Simulation summary

| Formula | Space group | Method | Incompressibility [GPa] |
|---|---|---|---|
| Na2ZnSnO4 | C2/m, no. 12 | SevenNet-0 (machine-learned potential) | 103 |